Computed values

Crystal & Symmetry & Case & Theory & Remark & Result \\
\hline
CaLiP & P$\bar{6}$2m & - & PET-MAD-S 1.6+D3(BJ) (machine-learned potential) & - & formation energy per atom -1.23 eV per atom \\
CuAu-ordered CuInS2 & P-4m2 & -0.5% biaxial strain in the (001) plane & r2SCAN+D3(BJ) & - & E(ε) − E(0) 0.330 meV per atom; average in-plane stress (σ$_{xx}$ + σ$_{yy}$)/2 (tensile > 0) -0.398 GPa \\
Au$_2$RuV & P4/mmm & - & DFT (LDA) & doubtful & magnetic moment per atom 0.27 μB per atom \\
Pb$_3$CdTe$_4$ & Pmm2 & - & DFT-HSE06 & - & CBM effective mass 0.23 m_0 \\